First-principles data

Compound	Case	Method	Remark	log10(equilibrium coverage) of the molecularly adsorbed species at 250 °C, as a fraction of sites and with reactions neglected
amorphous Ta2O5 with 4.7 OH/nm²	H2O adsorbed on a full inhibitor layer of (dimethylamino)trimethylsilane (bound by SiMe3(NMe2) + H* → SiC3H9* + C2H7N; 3.9 per nm²), 1.27 nm² periodic slab, gas held at 10 Pa	transition-state theory on HSE06-D3(BJ)//r2SCAN+rVV10	r2SCAN+rVV10 missed its lab check on layers' densities and losses; one patch of a glass that a learned potential made; the slab has a lower form	-6.4